Computed values

With PBE, we obtain for the (11-20) surface of AgSnSe2 (R-3m) (4.1 Å film) a surface energy σ of 0.27 J m-2.